compound & space group & functional & result \\
\hline
C15H18ClNO2 & P-1 & r²SCAN+rVV10 & nearest neighbours (H–N) 1.02 Å; nearest neighbours (C–H) 1.08 Å; nearest neighbours (C–O) 1.22 Å; nearest neighbours (C–N) 1.37 Å; nearest neighbours (C–C) 1.38 Å; nearest neighbours (C–Cl) 1.74 Å \\
MgZr2Cu6 & P6/mmm & DFT (r2SCAN) & nearest neighbours (Cu–Cu) 2.44 Å; nearest neighbours (Mg–Cu) 2.82 Å; nearest neighbours (Zr–Zr) 2.82 Å \\
Hf4ZnAl & C2/m & DFT (r2SCAN) & nearest neighbours (Hf–Zn) 2.88 Å; nearest neighbours (Hf–Al) 2.93 Å \\
Ir$_{3}$Mg$_{13}$ & R$\bar{3}$c, No. 167 & DFT (r2SCAN) & nearest neighbours (Mg–Ir) 2.69 Å \\
BaCoGa$_{2}$Zn & P4/mmm, No. 123 & DFT (r2SCAN) & nearest neighbours (Co–Ga) 2.32 Å; nearest neighbours (Co–Zn) 2.40 Å; nearest neighbours (Ba–Zn) 3.28 Å \\
BaPd3Sn2 & P6/mmm & DFT (r2SCAN) & nearest neighbours (Pd–Sn) 2.72 Å; nearest neighbours (Ba–Sn) 3.57 Å \\
Ga$_{3}$Ni$_{4}$Sc$_{2}$Zn & P$\bar{4}$m2, No. 115 & DFT (r2SCAN) & nearest neighbours (Ni–Ga) 2.32 Å; nearest neighbours (Ni–Zn) 2.46 Å; nearest neighbours (Sc–Ni) 2.77 Å \\
Ca$_{2}$LaO$_{6}$Sb & R$\bar{3}$, No. 148 & DFT (r2SCAN) & nearest neighbours (Sb–O) 2.00 Å; nearest neighbours (Ca–O) 2.33 Å; nearest neighbours (La–O) 2.40 Å \\
Au$_{4}$LaY & C2/m, No. 12 & DFT (r2SCAN) & nearest neighbours (Au–Au) 2.93 Å; nearest neighbours (Y–Au) 3.00 Å; nearest neighbours (La–Au) 3.16 Å \\
C$_{8}$KO$_{8}$Y & P4/mcc, No. 124 & DFT (r2SCAN) & nearest neighbours (C–O) 1.25 Å; nearest neighbours (Y–O) 2.37 Å; nearest neighbours (K–O) 2.86 Å \\
Bi$_{2}$FO$_{4}$Sc & P4/mmm, No. 123 & DFT (r2SCAN) & nearest neighbours (Bi–O) 2.19 Å; nearest neighbours (Sc–O) 2.25 Å; nearest neighbours (Bi–F) 3.15 Å \\
Ca$_{2}$InZn & P4/mmm, No. 123 & DFT (r2SCAN) & nearest neighbours (Ca–Zn) 3.17 Å; nearest neighbours (Ca–In) 3.33 Å \\
As$_{4}$BaMg$_{5}$ & P$\bar{3}$m1, No. 164 & DFT (r2SCAN) & nearest neighbours (Mg–As) 2.65 Å; nearest neighbours (Ba–As) 3.33 Å \\
BiGa$_{4}$In & F$\bar{4}$3m, No. 216 & DFT (r2SCAN) & nearest neighbours (Ga–Ga) 2.84 Å; nearest neighbours (Ga–Bi) 3.35 Å; nearest neighbours (In–Ga) 3.35 Å \\
C$_{5}$MoZr$_{4}$ & R$\bar{3}$m, No. 166 & DFT (r2SCAN) & nearest neighbours (Mo–C) 2.24 Å; nearest neighbours (Zr–C) 2.33 Å \\
RbMnSb & P4/nmm & r²SCAN+rVV10 & nearest neighbours (Mn–Sb) 2.80 Å; nearest neighbours (Rb–Sb) 3.62 Å \\
NiV$_{5}$ & Cmmm, No. 65 & DFT (r2SCAN) & nearest neighbours (V–Ni) 2.54 Å; nearest neighbours (V–V) 2.54 Å \\
Ir$_{3}$SrZn$_{2}$ & P6/mmm, No. 191 & DFT (r2SCAN) & nearest neighbours (Ir–Zn) 2.57 Å; nearest neighbours (Sr–Zn) 3.15 Å \\
C$_{31}$H$_{34}$Co$_{3}$O$_{6}$P$_{3}$ & P1, No. 1 & r²SCAN+rVV10 & nearest neighbours (H–C) 1.08 Å; nearest neighbours (C–O) 1.15 Å; nearest neighbours (C–C) 1.39 Å; nearest neighbours (Co–C) 1.74 Å; nearest neighbours (C–P) 1.82 Å \\
P-gold(I) bromide & - & r²SCAN+rVV10 & nearest neighbours (Au–Br) 2.48 Å \\
Br$_{6}$CsInNp & P312, No. 149 & r²SCAN+U & nearest neighbours (Np–Br) 2.78 Å; nearest neighbours (In–Br) 3.25 Å; nearest neighbours (Cs–Br) 3.65 Å \\
LiNa$_{3}$O$_{6}$Ti$_{2}$ & C2/m, No. 12 & DFT (r2SCAN) & nearest neighbours (Ti–O) 1.97 Å; nearest neighbours (Li–O) 2.15 Å; nearest neighbours (Na–O) 2.25 Å \\
Yb3Zn11 & Immm & DFT (r2SCAN) & nearest neighbours (Zn–Zn) 2.50 Å; nearest neighbours (Yb–Zn) 3.00 Å \\
Cl$_{4}$F$_{2}$Rb$_{2}$Ti & C2/m, No. 12 & r²SCAN+rVV10 & nearest neighbours (Ti–F) 1.84 Å; nearest neighbours (Ti–Cl) 2.36 Å; nearest neighbours (Rb–F) 2.97 Å \\
Ca$_{2}$GaRh & P2$_{1}$/m, No. 11 & DFT (r2SCAN) & nearest neighbours (Rh–Ga) 2.44 Å; nearest neighbours (Ca–Rh) 3.03 Å; nearest neighbours (Ca–Ga) 3.06 Å \\
CaCoGa$_{6}$ & P4/mmm, No. 123 & DFT (r2SCAN) & nearest neighbours (Ga–Ga) 2.43 Å; nearest neighbours (Co–Ga) 2.45 Å; nearest neighbours (Ca–Ga) 3.15 Å \\
Cl$_{5}$I$_{2}$K$_{3}$Mn$_{2}$ & I4/mmm, No. 139 & r²SCAN+U+rVV10 & nearest neighbours (Mn–Cl) 2.52 Å; nearest neighbours (Mn–I) 2.86 Å; nearest neighbours (K–Cl) 3.35 Å \\
MnRu$_{3}$Y$_{2}$ & R$\bar{3}$m, No. 166 & DFT (r2SCAN) & nearest neighbours (Mn–Ru) 2.65 Å; nearest neighbours (Y–Ru) 3.12 Å \\
In$_{2}$Sr$_{3}$Zn$_{4}$ & C2/m, No. 12 & DFT (r2SCAN) & nearest neighbours (Zn–Zn) 2.71 Å; nearest neighbours (Zn–In) 2.77 Å; nearest neighbours (Sr–Zn) 3.20 Å \\
La$_{3}$Ni$_{2}$Zn$_{9}$ & Immm, No. 71 & DFT (r2SCAN) & nearest neighbours (Ni–Zn) 2.49 Å; nearest neighbours (Zn–Zn) 2.50 Å; nearest neighbours (La–Zn) 3.04 Å \\
Zn2GaV3O11 & P-1 & DFT (r2SCAN) & nearest neighbours (V–O) 1.63 Å; nearest neighbours (Ga–O) 1.87 Å; nearest neighbours (Zn–O) 1.96 Å \\
K5GaSn2 & P21/m & DFT (r2SCAN) & nearest neighbours (Ga–Sn) 2.54 Å; nearest neighbours (K–Sn) 3.47 Å \\